r2SCAN meta-GGA run on cubic In2O3, Li_In, charge 0, C2 symmetry, local vibrational mode: the 3rd highest of 3, in a phonon gap (remark: its lab check passed, but had no case like this; may lie within the host's longitudinal optical band) finished: harmonic frequency shift on replacing the defect's ⁷Li with ⁶Li = 0.7 cm^-1, change in harmonic vibrational frequency upon ¹⁸O labeling of the ¹⁶O atom of the defect = -2.2 cm^-1
HSE06 hybrid DFT run on interstitial oxygen near the interface between GeO2 and Ge(001), 1.2 Å deep in the Ge from interface 1, bonds to 2 Ge at charge 0 vs. 2 Ge at charge -2 (remark: one site in one model; the defect moves or rebonds away from this site) finished: M_tot (spin) for charge state -2 = 0.00 Bohr magnetons, shortest bond length of the O atom, to Ge, charge state -2 = 1.748 angstrom, IAO charge of the O atom, charge state -2 = -0.84 e
RPBE on r2SCAN geometries run on bare monoclinic HfO2(-111), one impact of a neutral 25 eV Kr atom, incident along the normal, on a line that passes 0.80 Å from O 1.2 Å below the top and 1.59 Å from Hf 1.2 Å below the top, slab at 0 K, at the moment of the greatest force on the projectile (remark: not checked against measurements; one trajectory, not a mean) finished: potential energy U, with U = 0 for the slab at rest and the projectile infinitely far away = 13.20 eV
r2SCAN+rVV10 run on hydrogenated a-SiC containing 42 atom % H (Si40C44H60 supercell), reaction Si-C + CH3OH → Si-OCH3 + H-C of one molecule with one Si-C bond, single reactive Si–C bond (1.91 Å, chosen for low TS energy), attacked Si coordinated to 1 H and 3 C, leaving C coordinated to 1 H and 3 Si, making 101°, 103° and 131° with the bond (remark: this method missed its lab check on reaction energies; the glass is a bond-switching model) finished: reaction Gibbs energy at 25 °C and 1 bar partial pressure of each gas = -0.68 eV, reaction Gibbs energy at 400 °C and 1 bar partial pressure of each gas = 0.06 eV, reaction Gibbs energy at 900 °C and 1 bar partial pressure of each gas = 1.00 eV
r2SCAN meta-GGA run on non-crystalline Ga-Zn oxide of metal composition Ga:Zn = 1:5, 11 non-hydroxyl O atoms (those within 4 Å of the defect) at interstitial H (charge -1; as a hydroxyl; nearest metals Ga at 2.4 Å, Zn at 2.6 Å, Zn at 2.7 Å, Zn at 2.8 Å and Zn at 2.8 Å) (remark: not checked against measurements; a learned potential made the glass; metals trap two of the electrons, and in HSE06 such forms are almost never as stable as charge +1; includes a lasting rearrangement of the glass; without the cell's charged background, about 0.2 eV higher per unit of positive charge) finished: mean initial-state ΔE_B(O 1s) relative to the same atoms with no defect = -0.09 eV
harmonic transition-state theory on RPBE//rev-vdW-DF2 run on dissociation of adsorbed Rh(hfac)(CO)2 into adsorbed Rh(hfac)(CO) and adsorbed CO on Rh(111) carrying 10.2 preadsorbed Si atoms per nm², 1.57 nm² cell, hfac: hexafluoroacetylacetonate (remark: the barrier may be too high, as the path starts above the reactants' lowest state; may be too fast, as any rise to the separated fragments isn't counted) finished: log10 of the reactive sticking probability at 300 °C = -1.6
DD-r2SCAN run on rutile GeO2 [P42/mnm], Pd on Ge's site, in its lowest form at each charge (remark: not checked against measurements) finished: relaxation volume in charge state -1 with the Fermi level at the valence band maximum = 7.9 Å3, relaxation volume at charge -1, Fermi level at the bottom of the conduction band = -0.4 Å3
transition-state theory on RPBE//r2SCAN+rVV10 run on amorphous Si3N4 with NH2 and NH surface densities of 4.3 and 4.3 nm⁻², etch step (*N)2(*NH)Si(NH2) + HCl(g) → (*N)2(*NH)SiCl + NH3(g) (HCl replacing NH2), Si site with initial Si-N bond lengths of 1.71, 1.71, 1.81 and 1.85 Å, cleavage of the 1.71 Å bond, 1.16 nm² surface cell (remark: r2SCAN+rVV10 missed its lab check on barriers; a higher saddle may lie on the way; a proton is already shared or passed in the adsorbed state; its edge-sharing tetrahedra may be unusually reactive; one patch of a glass that a learned potential made; one site of one small amorphous model; the saddle covers only a later part of the step; the surface is metastable, as it has a lower form) finished: base-10 logarithm of the first-order rate constant in s⁻¹ for reaction of the adsorbed reactant at 25 °C = -15.3, base-10 logarithm of the first-order rate constant in s⁻¹ for reaction of the adsorbed reactant at 250 °C = -3.2, base-10 logarithm of the first-order rate constant in s⁻¹ for reaction of the adsorbed reactant at 600 °C = 3.2
r2SCAN+rVV10 run on a single H adatom on Re(0001) (remark: this method missed its lab check on barriers) finished: lowest-barrier direction's hop activation energy = 0.219 eV
PBEsol with a finer k-mesh on r2SCAN+rVV10 geometries run on a shorted capacitor of tetragonal (P4mm) PbTiO3 (001) on SrO-ended SrRuO3(001) and under Al(001), 17 cation planes thick, ending in TiO2, cubic perovskite SrRuO3 and fcc Al strained to fit the film, abrupt single-domain model, polarized away from the top interface, reached by spontaneous reversal from the opposite polarity (remark: the same calculation in HSE06 missed its lab check; an electrode reconstructed; carriers spilled into the film in r2SCAN+rVV10, so barriers and fields reflect a pinned band edge, not the interface) finished: electron barrier Φ_e at the interface with negative bound polarization charge = -0.10 eV, n-type SBH (polarization into the interface) = -0.13 eV, hole SBH at the interface on the tail side of the polarization vector = 1.75 eV, p-type Schottky barrier with polarisation pointing towards the interface = 1.78 eV
r2SCAN meta-GGA run on non-crystalline In-Zn oxide of metal composition In:Zn = 1:2, In atom (bonded to 6 O; 3.07 Å from the defect) at an O vacancy holding one H (charge -1; as H on metal; the missing O was bonded to 2 In and 2 Zn; nearest metals Zn at 1.9 Å, In at 1.9 Å, Zn at 2.4 Å, In at 2.6 Å and Zn at 3.0 Å) (remark: such values missed their lab check, which had only other elements; a learned potential made the glass; it may ionize in a larger cell; metals trap two of the electrons, and in HSE06 such forms are almost never as stable as charge +1) finished: ¹¹⁵In NMR quadrupolar coupling parameter C_Q = 137 MHz, quadrupolar asymmetry parameter η_Q = 0.70
TASK on r2SCAN geometries run on Ga-doped ZnSe (F-43m, 6.25% of Zn sites substituted, 1.4×10²¹ cm⁻³), periodically doped with neutral impurities, r2SCAN cell parameters from before doping, excluding SOC (remark: not checked against measurements; its carriers are neither clearly free nor bound) finished: magnetic moment per dopant atom = 1 Bohr magnetons, Ga local moment = 0.36 Bohr magnetons, magnetization on the sites adjacent to Ga = 0.31 Bohr magnetons